Task: estimate the r²SCAN+rVV10 result for C9H14CdN3NaO10 (P-1).
Answer: elastic constant (C11) 27.7 GPa, elastic constant (C12) 22.3 GPa, elastic constant (C13) 19.7 GPa, elastic constant (C22) 52.6 GPa, elastic constant (C23) 39.4 GPa and elastic constant (C33) 71.2 GPa

Q: What does r²SCAN+rVV10 give for C12H26S2 (P-1)?
A: The elastic constant (C44) is 16.4 GPa, the elastic constant (C55) is 12.1 GPa, the elastic constant (C66) is 4.8 GPa, the elastic constant (C14) is 2.5 GPa, the elastic constant (C15) is -0.6 GPa and the elastic constant (C16) is -1.2 GPa.

Task: estimate the r2SCAN result for Pd4CuZn5 (P4/mmm).
Answer: elastic constant (C11) 212 GPa, elastic constant (C12) 114 GPa, elastic constant (C13) 144 GPa, elastic constant (C33) 169 GPa, elastic constant (C44) 89.0 GPa and elastic constant (C66) 68.1 GPa

Task: estimate the r²SCAN+rVV10 result for Pt2S6V (P-1).
Answer: elastic constant (C44) 44.1 GPa, elastic constant (C55) 16.1 GPa, elastic constant (C66) 18.5 GPa, elastic constant (C14) 3.7 GPa, elastic constant (C15) -2.7 GPa and elastic constant (C16) -2.6 GPa

Task: estimate the r2SCAN result for GaMgRh2 (Fm-3m).
Answer: elastic constant (C11) 286 GPa, elastic constant (C12) 119 GPa and elastic constant (C44) 99.4 GPa

Task: estimate the r2SCAN result for PtScSn (P-62m).
Answer: elastic constant (C11) 220 GPa, elastic constant (C12) 95.5 GPa, elastic constant (C13) 112 GPa, elastic constant (C33) 133 GPa and elastic constant (C44) 69.7 GPa

Q: What does r2SCAN give for InRh3Zn2 (P4/mmm)?
A: The elastic constant (C11) is 264 GPa, the elastic constant (C12) is 147 GPa, the elastic constant (C13) is 148 GPa, the elastic constant (C33) is 276 GPa, the elastic constant (C44) is 103 GPa and the elastic constant (C66) is 107 GPa.

Task: estimate the r2SCAN result for CaGaIr2Si (P4/nmm).
Answer: elastic constant (C11) 234 GPa, elastic constant (C12) 108 GPa, elastic constant (C13) 124 GPa, elastic constant (C33) 229 GPa, elastic constant (C44) 51.6 GPa and elastic constant (C66) 81.7 GPa

Task: estimate the r2SCAN result for Ga5Rh2Sc5 (Immm).
Answer: elastic constant (C44) 50.1 GPa, elastic constant (C55) 81.0 GPa and elastic constant (C66) 58.0 GPa

Task: estimate the r2SCAN result for Cr2Mn3V (P4/mmm).
Answer: elastic constant (C11) 177 GPa, elastic constant (C12) 48.8 GPa, elastic constant (C13) 44.1 GPa, elastic constant (C33) 200 GPa, elastic constant (C44) 86.3 GPa and elastic constant (C66) 85.8 GPa

Task: estimate the r²SCAN+rVV10 result for C8H12NNaO10 (P-1).
Answer: elastic constant (C11) 32.0 GPa, elastic constant (C12) 19.2 GPa, elastic constant (C13) 7.2 GPa, elastic constant (C22) 40.4 GPa, elastic constant (C23) 17.6 GPa and elastic constant (C33) 39.2 GPa

Q: What does r2SCAN give for FePd3Pt2 (Cmmm)?
A: The elastic constant (C11) is 275 GPa, the elastic constant (C12) is 185 GPa, the elastic constant (C13) is 180 GPa, the elastic constant (C22) is 279 GPa, the elastic constant (C23) is 183 GPa and the elastic constant (C33) is 272 GPa.

Task: estimate the r²SCAN+rVV10 result for C6H12N4OS (P-1).
Answer: elastic constant (C45) -8.0 GPa, elastic constant (C46) -1.1 GPa and elastic constant (C56) 4.4 GPa

Q: What does r2SCAN give for PtSbSi (Pbca)?
A: The elastic constant (C11) is 310 GPa, the elastic constant (C12) is 76.2 GPa, the elastic constant (C13) is 52.9 GPa, the elastic constant (C22) is 278 GPa, the elastic constant (C23) is 73.4 GPa and the elastic constant (C33) is 233 GPa.

Q: What does r2SCAN give for CrMnV (P4mm)?
A: The elastic constant (C11) is 222 GPa, the elastic constant (C12) is 41.0 GPa, the elastic constant (C13) is 26.9 GPa, the elastic constant (C33) is 262 GPa, the elastic constant (C44) is 77.5 GPa and the elastic constant (C66) is 82.6 GPa.

Task: estimate the r2SCAN result for AgPt4Sr (F-43m).
Answer: elastic constant (C11) 216 GPa, elastic constant (C12) 121 GPa and elastic constant (C44) 68.1 GPa

Q: What does r²SCAN+rVV10 give for BaS2Sr (P63/mmc)?
A: The elastic constant (C11) is 80.1 GPa, the elastic constant (C12) is 32.8 GPa, the elastic constant (C13) is 31.0 GPa, the elastic constant (C33) is 95.6 GPa and the elastic constant (C44) is 33.9 GPa.

Q: What does r2SCAN give for In3Y4Zn (P4/mmm)?
A: The elastic constant (C11) is 90.3 GPa, the elastic constant (C12) is 46.9 GPa, the elastic constant (C13) is 53.4 GPa, the elastic constant (C33) is 86.0 GPa, the elastic constant (C44) is 52.8 GPa and the elastic constant (C66) is 54.2 GPa.

Q: What does r2SCAN give for Ga2Pd (Fm-3m)?
A: The elastic constant (C11) is 128 GPa, the elastic constant (C12) is 103 GPa and the elastic constant (C44) is 25.6 GPa.

Q: What does r2SCAN give for Pt4B3 (C2/c)?
A: The elastic constant (C46) is 23.7 GPa.

Task: estimate the r2SCAN result for CoRh3Al4 (P4/mmm).
Answer: elastic constant (C11) 345 GPa, elastic constant (C12) 142 GPa, elastic constant (C13) 134 GPa, elastic constant (C33) 347 GPa, elastic constant (C44) 130 GPa and elastic constant (C66) 131 GPa

Q: What does r2SCAN give for Ba2MgPt2Sn3 (Cm)?
A: The elastic constant (C11) is 69.2 GPa, the elastic constant (C12) is 31.9 GPa, the elastic constant (C13) is 29.6 GPa, the elastic constant (C22) is 115 GPa, the elastic constant (C23) is 56.3 GPa and the elastic constant (C33) is 89.1 GPa.

Q: What does r2SCAN give for AgAsS4Sn (Imma)?
A: The elastic constant (C44) is 32.0 GPa, the elastic constant (C55) is 23.9 GPa and the elastic constant (C66) is 13.4 GPa.

Task: estimate the r²SCAN+rVV10 result for Ba2Ga (I4/mmm).
Answer: elastic constant (C11) 38.4 GPa, elastic constant (C12) 13.3 GPa, elastic constant (C13) 8.3 GPa, elastic constant (C33) 16.6 GPa, elastic constant (C44) 6.7 GPa and elastic constant (C66) 18.0 GPa